Computed values

In substituting for Ca in Lu2CaS4 in I41/amd (1 in 4) was studied in BLYP+D3 (remark: doubtful: it includes the strain energy of another functional's geometry), where its substitution energy equals 3.63 eV.
As substituting for S (site 1 of 3) in Sn2PtS6 in P-3m1 (1 in 24) was studied in PBE+D3(BJ), where its substitution energy equals 0.86 eV.
A F-on-O substitution (4-fold site) in HInO₂ in No. 31 (1 of 16 replaced) was studied in PW91 (remark: doubtful: it includes the strain energy of another functional's geometry), where its substitution energy equals -0.28 eV.
Within PET-OMat-S (machine-learned potential), a Ti-on-Sc substitution in Sc₄Ir₇Si₆ in No. 229 (1 of 8 replaced) is found to have a substitution energy of 0.75 eV.
Within PW91, Ag substituting for Ni (site 2 of 2) in CoNi4Si10 in Immm (1 in 8) (remark: doubtful: it includes the strain energy of another functional's geometry) is found to have a substitution energy of 3.31 eV.
Within WC, a Sb-on-Si substitution (site 1 of 3) in GeSi₉ in No. 82 (1 of 27 replaced) (remark: doubtful: it includes the strain energy of another functional's geometry) is found to have a substitution energy of 0.91 eV.
Within PET-OMat-S (machine-learned potential), a B-on-Si substitution (site 3 of 5) in Ge₃Si₅ in No. 156 (1 of 20 replaced) is found to have a substitution energy of 0.76 eV.
Within GGA-PBEsol, Sb substituting for Sn in Sr3Sn2O7 in Cmcm (1 in 4) (remark: doubtful: two programs disagree under PBEsol) is found to have a substitution energy of 1.25 eV.
A Sc-on-Mo substitution (site 2 of 4) in Mo₄S₃Se₅ in No. 156 (1 of 12 replaced) was studied in r²SCAN+D3(BJ), where its substitution energy equals -0.29 eV.
Within GGA-PBEsol, a Si-on-N substitution in AlIn₃NSb₃ in No. 160 (1 in every 4, with +1.2% equibiaxial strain parallel to (0001) in the ordered crystal's frame) is found to have a substitution energy of -0.23 eV.
A Fe-on-Si substitution (site 2 of 2) in SnSi₅C₆ in No. 157 (1 of 15 replaced) was studied in GGA-PBE (remark: doubtful), where its substitution energy equals 3.64 eV.
Zr substituting for Hf in rock-salt HfC in Fm-3m (1 in 16) was studied in GGA-PBEsol (remark: doubtful), where its substitution energy equals 0.11 eV.
Cl substituting for Te in Pb2STe in R-3m (1 in 7) was studied in SevenNet-0 (machine-learned potential), where its substitution energy equals -1.17 eV.
N substituting for O (site 5 of 5) in Y2GeSiO7 in Cm (1 in 21) was studied in GGA-PBE, where its substitution energy equals 5.15 eV.
Within r²SCAN, an As-on-Si substitution in LaRuSi in No. 129 (1 of 8 replaced) is found to have a substitution energy of -0.33 eV.
A N-on-C substitution (4-fold site) in InAl₃C₃ in No. 187 (1 of 12 replaced) was studied in DFT-LDA (remark: doubtful: it includes the strain energy of another functional's geometry), where its substitution energy equals -3.57 eV.